Simulation summary

Cr4ZnGaC2 in P63/mmc / DFT (r2SCAN) / crystallographic density Dx: 6.37 g cm⁻³ / formation energy with respect to competing phases: 41 meV atom⁻¹ / cohesive energy (E_coh): 4.22 eV atom⁻¹ / electronic density of states at the Fermi level N(EF): 0.33 per eV per atom